Computed values

- ordered In0.5Ga0.5Sb (space group P3m1): r²SCAN volume 32.1 Å³/atom
- ordered Na0.5Li1.5SrS2 (space group Cm): GGA-PBEsol volume 21.0 Å³/atom